DFT results

PBEsol+D3(BJ)-ATM gives AgNbZrLi (Pmm2) ((100) biaxial strain, ε = +2%) an electronic density of states near the Fermi level (within about 0.2 eV) of 0.918 states/eV per atom and a half-trace of the in-plane stress tensor (compression negative) of 3.526 GPa.

LDA (VWN) predicts that β-SnSe (Cmcm) (remark: doubtful: it includes the strain energy of another functional's geometry) has a relative total energy (Pnma phase taken as zero) of -0.08 meV per atom.